First-principles data

According to DFT (r2SCAN), HgZn3O4 (Pmn21) has a lattice constant a of 6.678 Å, a lattice constant b of 5.777 Å and a lattice constant c of 5.411 Å.